Crystal & Space group & Case & Functional & Remark & Result \\
\hline
Ba2Pb & Pnma & (001) surface, 5.3 Å film & r²SCAN & - & mean distance to the nearest neighbour 3.470 Å; distance between the film's outermost nuclei 5.005 Å; shortest distance between two atoms 3.342 Å \\
(001) Zr$_4$CuSe$_4$S$_4$ surface & No. 216 & t$_{film}$ = 15.6 Å & HSEsol & - & density of states within about 0.2 eV of the Fermi level 0.204 states/eV per atom \\
stannite copper cadmium tin selenide & No. 121 & N-on-Se substitution, 1/16 substitution & rev-vdW-DF2 & doubtful: it includes the strain energy of another functional's geometry & substitution energy 2.0 eV \\
Mo$_2$S$_2$SeTe & No. 8 & free-standing 2D crystal, 1 monolayer & HSEsol & - & computed band gap 1.9 eV \\